Simulation summary

Formula & Space group & System & Functional & Remark & Emission width at 300 K (hole capture at charge +1) [eV] \\
\hline
Al2SbAs & P-4m2 & interstitial Mn, an ordered alloy & HSE06 & a lower state may be missing; this method missed its lab check on levels & 0.25 \\